{"formula": "the reaction N2H4* → NH2NH* + H* on Ir(111) precovered with 1.2 (EtCp) per nm²", "case": "1.61 nm² cell", "xc": "rev-vdW-DF2", "dTS(N-H), breaking bond [angstrom]": 1.45, "transition-state imaginary-mode wavenumber with immobile slab atoms, sign dropped [cm-1]": 1085, "transition-state net Bader charge of the adsorbate [e]": 0.03, "zero-point energy correction to the forward activation energy [eV]": -0.19}